First-principles data

low-density amorphous InGaZnO4 (5.24 g/cm³), O atom (bonded to 1 In and 2 Zn; 3.84 Å from the defect) at an O vacancy (charge 0; the missing O was bonded to 1 In, 1 Ga and 1 Zn; nearest metals Ga at 1.5 Å, In at 1.9 Å, Zn at 3.0 Å, Zn at 3.4 Å and Zn at 3.7 Å); DFT (r2SCAN) (remark: such values missed their lab check; a learned potential made the glass); ¹⁷O quadrupole coupling constant (C_Q) 5.37 MHz; EFG tensor asymmetry 0.57